Calculated properties

compound; space group; theory; calculated bandgap energy [eV]
Hg₃O₁₂SrTi₄; Im-3, cubic; HSEsol; 3.02
BePtS₂; P4₂/mmc, tetragonal; PBEsol; 0.62